DFT results

DFT-r2SCAN predicts that the 121Sb Mössbauer spectrum of Ni2Mn3Sb(PO4)6 in P1 has an isomer shift (IS) at the Sb site relative to InSb of 9.45 mm/s, a Sb quadrupole coupling constant of 0.97 mm/s, a main component Vzz of the EFG tensor at Sb of 2.22 ×10²¹ V/m² and an asymmetry parameter of the electric field gradient at Sb of 0.98.
r2SCAN+rVV10 gives the 121Sb Mössbauer spectrum of gold tin antimonide (AuSn2Sb2) in Pbam an isomer shift (IS) at the Sb site relative to InSb of -2.24 mm/s, a Sb quadrupole coupling constant of 3.08 mm/s, a main component Vzz of the EFG tensor at Sb of -7.03 ×10²¹ V/m² and an asymmetry parameter of the electric field gradient at Sb of 0.17.
DFT-r2SCAN predicts that the 121Sb Mössbauer spectrum of double perovskite Sr2GdSbO6 has an isomer shift (IS) at the Sb site relative to InSb of 8.25 mm/s, a Sb quadrupole coupling constant of -0.41 mm/s, a main component Vzz of the EFG tensor at Sb of 0.92 ×10²¹ V/m² and an asymmetry parameter of the electric field gradient at Sb of 0.94.
DFT-r2SCAN gives the 121Sb Mössbauer spectrum of Sr2Pd6GeSb in C2/m an isomer shift (IS) at the Sb site relative to InSb of 2.23 mm/s, a Sb quadrupole coupling constant of -4.26 mm/s, a main component Vzz of the EFG tensor at Sb of 9.72 ×10²¹ V/m² and an asymmetry parameter of the electric field gradient at Sb of 0.25.
DFT-r2SCAN gives the 121Sb Mössbauer spectrum of platinum antimonide (Pt3Sb) in I4/mmm an isomer shift (IS) at the Sb site relative to InSb of 0.15 mm/s, a Sb quadrupole coupling constant of -1.75 mm/s, a main component Vzz of the EFG tensor at Sb of 3.99 ×10²¹ V/m² and an asymmetry parameter of the electric field gradient at Sb of 0.00.
DFT-r2SCAN gives the 121Sb Mössbauer spectrum of TiMnRuSb in F-43m an isomer shift (IS) at the Sb site relative to InSb of 4.24 mm/s and a Sb quadrupole coupling constant of 0.00 mm/s.
DFT-r2SCAN predicts that the 121Sb Mössbauer spectrum of nickel platinum antimonide (Ni5Pt6Sb) in Immm has an isomer shift (IS) at the Sb site relative to InSb of 2.14 mm/s, a Sb quadrupole coupling constant of -1.70 mm/s, a main component Vzz of the EFG tensor at Sb of 3.87 ×10²¹ V/m² and an asymmetry parameter of the electric field gradient at Sb of 0.08.
DFT-r2SCAN gives the 121Sb Mössbauer spectrum of barium gold antimonide (BaAu9Sb2) in R-3m an isomer shift (IS) at the Sb site relative to InSb of -3.35 mm/s, a Sb quadrupole coupling constant of 3.10 mm/s, a main component Vzz of the EFG tensor at Sb of -7.06 ×10²¹ V/m² and an asymmetry parameter of the electric field gradient at Sb of 0.00.